zinc-blende BeSe, germanium substituting for selenium (Ge$_{Se}$), 1 out of 27 by r²SCAN => unit cell dimension a 5.168 angstrom, ⟨d⟩ from the doped site to its 4 NNs 2.310 angstrom, relative change in volume per atom 0.316 %
karrooite (MgO$_5$Ti$_2$), vanadium substituting for magnesium, 1 out of 6 by r²SCAN => unit cell dimension a 3.737 angstrom, b lattice parameter 9.717 angstrom, lattice parameter c 10.01 angstrom, ⟨d⟩ from the doped site to its 6 NNs 2.026 angstrom, relative change in volume per atom 0.128 %
Sn$_2$TaTi$_3$ (space group P$\bar{3}$m1) by r²SCAN => unit cell dimension a 4.687 angstrom, lattice parameter c 5.713 angstrom, theoretical density 8.584 g/cm^3, nearest-neighbor distance averaged over all atoms 2.783 angstrom, shortest interatomic contact 2.746 angstrom
Co$_3$Fe$_2$, (0001) slab, parent-cubic {111} orientation, with a thickness of about 10 Å by PBEsol (remark: not the ground state) => unit cell dimension a 2.453 angstrom, nearest-neighbor distance averaged over all atoms 2.448 angstrom, out-of-plane distance between the outermost atoms 8.063 angstrom
Pb$_6$S$_5$Te (space group P$\bar{3}$m1) by r²SCAN => unit cell dimension a 4.293 angstrom, lattice parameter c 21.00 angstrom
Be8PO7 (space group Cm), close pair by r²SCAN => unit cell dimension a 9.247 angstrom, b lattice parameter 10.81 angstrom, lattice parameter c 6.750 angstrom, minimum distance between the two phosphorus atoms 2.130 angstrom
Cl$_2$Mg$_2$Te (space group R$\bar{3}$m), antimony substituting for tellurium (Sb$_{Te}$), 25% Sb substitution by r2SCAN+D3(BJ) => unit cell dimension a 3.854 angstrom, lattice parameter c 27.73 angstrom, ⟨d⟩ from the doped site to its 6 NNs 2.871 angstrom, relative change in volume per atom -0.930 %
Fe$_2$Ni$_7$ (space group P$\bar{6}$2m) by PBEsol => unit cell dimension a 6.745 angstrom, lattice parameter c 2.432 angstrom
chalcopyrite As$_2$GeZn, nickel substituting for zinc (Ni$_{Zn}$), 1 out of 8 by r²SCAN => unit cell dimension a 5.640 angstrom, lattice parameter c 11.20 angstrom, ⟨d⟩ from the doped site to its 4 NNs 2.293 angstrom, relative change in volume per atom -1.166 %
ordered Ga$_{0.25}$Al$_{0.75}$Sb (space group I$\bar{4}$2m), tellurium substituting for antimony (Te$_{Sb}$), 1 out of 20 by r²SCAN => unit cell dimension a 6.184 angstrom, lattice parameter c 12.36 angstrom, ⟨d⟩ from the doped site to its 4 NNs 2.768 angstrom, relative change in volume per atom 0.783 %
RhSnZr (space group P$\bar{6}$2c), lead substituting for tin (Pb$_{Sn}$), 1 out of 12 by r²SCAN => unit cell dimension a 7.367 angstrom, lattice parameter c 7.300 angstrom, ⟨d⟩ from the doped site to its 4 NNs 2.766 angstrom, relative change in volume per atom 0.361 %
Ag$_2$CrO$_2$ (space group P$\bar{3}$m1) by r²SCAN => unit cell dimension a 2.941 angstrom, lattice parameter c 8.690 angstrom